Simulation summary

single P atom adsorbed on Mo(211) by r2SCAN+rVV10 (remark: the slab's magnetism may be an artefact) => distance to the nearest Mo atom (at the easiest hop's saddle) 2.42 Å, height above the clean surface's outermost atom (at the easiest hop's saddle) 1.18 Å, Bader charge (at the easiest hop's saddle) -0.86 e, magnitude of its Hirshfeld spin moment (at the easiest hop's saddle) 0.01 μB